r2SCAN meta-GGA gives 10H-SiC [P3m1] an elastic tensor component C11 of 525 GPa, an elastic tensor component C12 of 110 GPa, an elastic tensor component C13 of 51.6 GPa, an elastic tensor component C33 of 576 GPa, an elastic tensor component C44 of 173 GPa and an elastic tensor component C14 of -0.1 GPa.
r2SCAN+rVV10 and r2SCAN predicts that Cd3Te2Se [Cc] has an elastic tensor component C11 of 69.1 GPa, an elastic tensor component C12 of 37.0 GPa, an elastic tensor component C13 of 32.7 GPa, an elastic tensor component C22 of 68.8 GPa, an elastic tensor component C23 of 33.0 GPa and an elastic tensor component C33 of 73.0 GPa.
r2SCAN+rVV10 and r2SCAN gives Ag2SiTe3 [Cc] an elastic tensor component C46 of -4.4 GPa.
r2SCAN meta-GGA gives CsTaB2O6 [Pmn2_1] an elastic tensor component C11 of 181 GPa, an elastic tensor component C12 of 55.0 GPa, an elastic tensor component C13 of 54.8 GPa, an elastic tensor component C22 of 135 GPa, an elastic tensor component C23 of 51.5 GPa and an elastic tensor component C33 of 135 GPa.
r2SCAN meta-GGA gives K3VO4 [I-42m] an elastic tensor component C11 of 53.4 GPa, an elastic tensor component C12 of 27.9 GPa, an elastic tensor component C13 of 33.7 GPa, an elastic tensor component C33 of 44.8 GPa, an elastic tensor component C44 of 11.4 GPa and an elastic tensor component C66 of 7.7 GPa.
r2SCAN+U and HSE06 predicts that NH4NaMnP2O7·3H2O [Cc] has an elastic tensor component C46 of 2.8 GPa.
r2SCAN meta-GGA predicts that Ag2InBSe4 [I-4] has an elastic tensor component C11 of 82.0 GPa, an elastic tensor component C12 of 52.5 GPa, an elastic tensor component C13 of 54.2 GPa, an elastic tensor component C33 of 74.0 GPa, an elastic tensor component C44 of 11.1 GPa and an elastic tensor component C66 of 23.4 GPa.
r2SCAN meta-GGA predicts that CaYAl3O7 [P2_1] has an elastic tensor component C44 of 82.6 GPa, an elastic tensor component C55 of 49.1 GPa, an elastic tensor component C66 of 28.8 GPa, an elastic tensor component C15 of -5.1 GPa, an elastic tensor component C25 of -1.0 GPa and an elastic tensor component C35 of -3.6 GPa.
r2SCAN meta-GGA gives HgZnS2 [Pna2_1] an elastic tensor component C11 of 98.2 GPa, an elastic tensor component C12 of 55.1 GPa, an elastic tensor component C13 of 44.5 GPa, an elastic tensor component C22 of 101 GPa, an elastic tensor component C23 of 46.6 GPa and an elastic tensor component C33 of 121 GPa.
r2SCAN meta-GGA gives 3R beta-CuSCN an elastic tensor component C11 of 58.2 GPa, an elastic tensor component C12 of 32.8 GPa, an elastic tensor component C13 of 35.9 GPa, an elastic tensor component C33 of 223 GPa, an elastic tensor component C44 of 7.4 GPa and an elastic tensor component C14 of 1.8 GPa.
r2SCAN meta-GGA gives CaSc2HfS6 [R3] an elastic tensor component C15 of 4.1 GPa.
r2SCAN meta-GGA predicts that Sr3Ga3Ge2NbO14 [P321] has an elastic tensor component C11 of 149 GPa, an elastic tensor component C12 of 67.1 GPa, an elastic tensor component C13 of 72.7 GPa, an elastic tensor component C33 of 195 GPa, an elastic tensor component C44 of 51.2 GPa and an elastic tensor component C14 of -6.0 GPa.
r2SCAN meta-GGA predicts that Pb4TiO6 [Cc] has an elastic tensor component C44 of 13.9 GPa, an elastic tensor component C55 of 19.9 GPa, an elastic tensor component C66 of 10.3 GPa, an elastic tensor component C15 of -4.9 GPa, an elastic tensor component C25 of -1.4 GPa and an elastic tensor component C35 of -1.8 GPa.
r2SCAN and PBEsol+U predicts that In3CrS6 [R3] has an elastic tensor component C11 of 144 GPa, an elastic tensor component C12 of 71.3 GPa, an elastic tensor component C13 of 57.0 GPa, an elastic tensor component C33 of 126 GPa, an elastic tensor component C44 of 30.3 GPa and an elastic tensor component C14 of 1.6 GPa.
r2SCAN+rVV10 and r2SCAN predicts that BaAg2GeSe2S2 [C2] has an elastic tensor component C46 of -0.8 GPa.
r2SCAN+rVV10 and r2SCAN gives Hf(H2PO4)(PO4)·2H2O [P2_1] an elastic tensor component C11 of 94.3 GPa, an elastic tensor component C12 of 7.6 GPa, an elastic tensor component C13 of 12.8 GPa, an elastic tensor component C22 of 162 GPa, an elastic tensor component C23 of 7.5 GPa and an elastic tensor component C33 of 30.4 GPa.
r2SCAN meta-GGA predicts that Sr4Zr4O11 [Pm] has an elastic tensor component C46 of -0.3 GPa.
r2SCAN+rVV10 and r2SCAN predicts that Ba2MgZrS5 [Cmc21] has an elastic tensor component C11 of 105 GPa, an elastic tensor component C12 of 28.0 GPa, an elastic tensor component C13 of 36.0 GPa, an elastic tensor component C22 of 64.5 GPa, an elastic tensor component C23 of 35.8 GPa and an elastic tensor component C33 of 67.9 GPa.
r2SCAN and HSE06 gives Gd3FeAlS7 [P63] an elastic tensor component C11 of 100 GPa, an elastic tensor component C12 of 48.9 GPa, an elastic tensor component C13 of 47.0 GPa, an elastic tensor component C33 of 102 GPa and an elastic tensor component C44 of 37.0 GPa.
r2SCAN meta-GGA predicts that kesterite Cu2ZnSiSe4 has an elastic tensor component C16 of -0.6 GPa.
r2SCAN meta-GGA gives InAl3P4 [P-43m] an elastic tensor component C11 of 126 GPa, an elastic tensor component C12 of 63.9 GPa and an elastic tensor component C44 of 60.0 GPa.
r2SCAN meta-GGA gives BaGe6N8 [Imm2] an elastic tensor component C44 of 56.6 GPa, an elastic tensor component C55 of 101 GPa and an elastic tensor component C66 of 64.3 GPa.
r2SCAN+rVV10 and r2SCAN gives InAl4Sb5 [Imm2] an elastic tensor component C11 of 100 GPa, an elastic tensor component C12 of 23.2 GPa, an elastic tensor component C13 of 40.9 GPa, an elastic tensor component C22 of 101 GPa, an elastic tensor component C23 of 41.1 GPa and an elastic tensor component C33 of 82.1 GPa.
r2SCAN meta-GGA gives BaSrPdO3 [Imm2] an elastic tensor component C11 of 139 GPa, an elastic tensor component C12 of 53.4 GPa, an elastic tensor component C13 of 60.1 GPa, an elastic tensor component C22 of 253 GPa, an elastic tensor component C23 of 55.2 GPa and an elastic tensor component C33 of 220 GPa.